Computed values

formula & space group & functional & remark & E$_{form}$ [eV atom⁻¹] \\
\hline
MnFe3PdNi5 & Pmm2 & MACE-MPA-0 (machine-learned potential) & - & -0.03 \\
Sc5YN6 & P4/mmm & LDA & doubtful: it includes the strain energy of another functional's geometry & -2.48 \\
Pt$_{3}$Co & P4/mmm & rSCAN & - & -0.11 \\
Ba4Hf3Se10 & I4/mmm & PBEsol & - & -1.66 \\
NbW2Ge2Si4 & Fmm2 & HSE06 & doubtful: it includes the strain energy of another functional's geometry & -0.28 \\
CrWTiHf2N5 & Imm2 & r2SCAN & doubtful: it includes the strain energy of another functional's geometry & -1.32 \\
Zn$_{2}$AuYGe & I4mm & PET-OMat-S (machine-learned potential) & - & -0.55 \\
C$_{2}$Cl$_{4}$N$_{3}$Sb & Cmcm & r²SCAN+D3(BJ) & - & -0.08 \\